First-principles data

bcc Mo(211) roughened by 0.5 monolayer of its own atoms on random lattice sites and then with 4.1 Cl atoms per nm², deposited at random and annealed, mean over 2 configurations, 146 Å² surface unit cell; r2SCAN; mean Mo-Cl nearest-neighbour distance for bonds between added atoms and the substrate 2.56 angstrom